Computed values

PBEsol on rescaled r2SCAN geometries gives F trapped at a vacancy of Ru in RuO2 (space group P42/mnm) (F next to 2 Ru and 2 O, host O displaced off the lattice sites) (remark: not checked against measurements; run without spin, though r2SCAN would give the crystal moments) a binding energy of interstitial F to the vacancy (positive if they attract, without zero-point energy) of 1.88 eV and a binding energy of interstitial F to the vacancy (positive if they attract, with zero-point energy from r2SCAN) of 1.89 eV.